- PbCr$_{2}$O$_{6}$ [#162]: r²SCAN ρ$_{calc}$ 6.226 g/cm^3, mean NN distance 1.919 Å, lattice parameter a 4.977 Å, cell parameter along the c axis 5.063 Å, ⟨d⟩ from the Cr site to its 6 NNs 1.853 Å
- Pb4Cd2SeS3Te2 [Cm]: r²SCAN atomic volume 27.5 Å³/atom
- NiZrF$_{6}$ [#225], +0.75% equibiaxial strain in (001): HSE lowest zone-center optical phonon frequency (negative if imaginary) 37.44 cm^-1
- Si$_{5}$Se$_{7}$ [#12]: SOGGA11 DOS within ~0.4 eV of E$_{F}$ 0.315 states/eV per atom
- ScGa$_{3}$InN$_{5}$ [#44]: r²SCAN electron effective mass 0.46 m0
- LaAgSb [#187]: PET-MAD-S 1.6 (machine-learned potential) bulk elastic modulus 73 GPa
- MnSe$_{2}$ [#164], keeping the MnS$_{2}$ lattice: LAK calculated band gap 0.00 eV
- Zr$_{3}$ScAg$_{4}$ [#107]: HSE (remark: without LO-TO splitting) maximum zone-center phonon frequency (no LO-TO splitting) 237 cm^-1